Compound & Theory & Remark & Atomic adsorption energy with respect to the isolated atom (negative means binding) [eV] \\
\hline
single adsorbed Cu atom on Cu(111) surface-alloyed with Cr to 25% of the top layer & r2SCAN+rVV10 & this method missed its lab check on metal adatoms; the added element's arrangement is assumed & -3.360 \\
a single Co adatom on Ru(0001) with In in a quarter of its top layer & r2SCAN+rVV10 & this method missed its lab check on metal adatoms; the slab's magnetism may be an artefact; the added element's arrangement is assumed & -3.804 \\
a single Ti adatom on graphene & PBEsol & the same calculation in r2SCAN+rVV10 missed its lab check on metal adatoms & -2.101 \\
one adsorbed silver atom on a dimerized Si(100)-(2×1) surface whose dimer atoms each carry a single chlorine atom & r2SCAN+rVV10 & this method missed its lab check on metal adatoms; may depend on the cell and k-mesh & -1.530 \\
single Cu atom adsorbed on monolayer 1T-HfS2 & PBEsol & the same calculation in r2SCAN+rVV10 missed its lab check on metal adatoms & -3.283 \\
one adsorbed Au atom on an Mo(110) substrate & PBEsol & the same calculation in r2SCAN+rVV10 missed its lab check on metal adatoms & -4.071 \\
single Cu adatom on Ta(110) with Ru in a quarter of its top layer & RPBE & the same calculation in r2SCAN+rVV10 missed its lab check on metal adatoms; the added element's arrangement is assumed & -3.086 \\
single Mo adatom on W(110) with Ag in a quarter of its top layer & PBEsol & the same calculation in r2SCAN+rVV10 missed its lab check on metal adatoms; the added element's arrangement is assumed & -6.275 \\